DFT results

Formula, Space group, Method, Remark, Enthalpy of mixing ΔH_mix from the I4mm end members Pb2SnSSe2 and Ge2SnSSe2 [meV per atom]
Pb3GeSn2S2Se4, "Amm2, orthorhombic", PBEsol, doubtful: the cell and its end members may not have kept one structure, 6.969
PbGe3Sn2S2Se4, "Amm2, orthorhombic", rev-vdW-DF2, doubtful: the cell and its end members may not have kept one structure, 4.968